{"compound": "ErTiGe(101) slab", "space_group": "P4/nmm, no. 129", "system": "top layer half a plane of Ge, then Ti", "method": "DFT (r2SCAN)", "tensile surface stress averaged over directions [N/m]": 0.7}
{"compound": "ScTi₄N₅(001) slab", "space_group": "Immm, no. 71", "system": "top layer half a plane of ScN, then TiN", "method": "DFT (r2SCAN)", "tensile surface stress averaged over directions [N/m]": 2.4}